[DFT (r2SCAN)] MgZrN2 in Pnma: strongest infrared line wavenumber = 231 cm^-1, highest infrared intensity among the vibrational modes = 1337 km/mol, summed IR intensity ΣI_IR = 6105 km/mol, highest longitudinal-optic (LO) polar mode frequency = 769 cm^-1
[DFT (r2SCAN)] Y2AgCuO4 in P-6m2 (remark: signs depend on the cell's orientation): electro-optic tensor element r22 = -0.45 pm/V